First-principles data

CaMg6In4 [P-6m2], neutral In vacancy (6-fold site), 33-atom cell
functional: PBEsol
density of states within about 0.4 eV of the Fermi level: 0.380 states/eV per atom

Ca2RhIn3 [R-3m], Sr substituting for Ca, 1 in 8
functional: HSE06
density of states within about 0.4 eV of the Fermi level: 0.408 states/eV per atom

Sr2CuO2Cl2 [I4/mmm]
functional: r2SCAN+D3(BJ)
density of states within about 0.4 eV of the Fermi level: 0.124 states/eV per atom

B2 TiRu, Sc-for-Ru substitution (Sc_Ru), 25% Sc-doped
functional: BEEF-vdW
density of states within about 0.4 eV of the Fermi level: 0.971 states/eV per atom

YPdAu4 [R3m], Pt-for-Pd substitution (Pt_Pd), 25% Pt-doped
functional: HSE06
density of states within about 0.4 eV of the Fermi level: 0.363 states/eV per atom

Nb2ZnAl3 [P63/mmc]
functional: optB88-vdW
density of states within about 0.4 eV of the Fermi level: 0.378 states/eV per atom

NiAs-type AlP [P6_3/mmc], O-for-P substitution (O_P), substituted fraction x = 1/24
functional: r2SCAN
remark: doubtful
density of states within about 0.4 eV of the Fermi level: 0.106 states/eV per atom

BaPdAgZn [R3m]
functional: PBEsol
density of states within about 0.4 eV of the Fermi level: 0.404 states/eV per atom

MgHfCu4 [F-43m]
functional: PBEsol
density of states within about 0.4 eV of the Fermi level: 0.412 states/eV per atom

Ni4Si [I4/m]
functional: LAK
density of states within about 0.4 eV of the Fermi level: 1.218 states/eV per atom

W2VSnS8 [Imm2], neutral V-on-W antisite, 24-atom cell
functional: r2SCAN
density of states within about 0.4 eV of the Fermi level: 0.318 states/eV per atom
spin polarisation near the Fermi level: 23.77 %
net spin moment of the cell: 2.448 μB
largest spin moment on one atom: 1.221 μB

PbO2 [Pnma]
functional: LDA
density of states within about 0.4 eV of the Fermi level: 0.555 states/eV per atom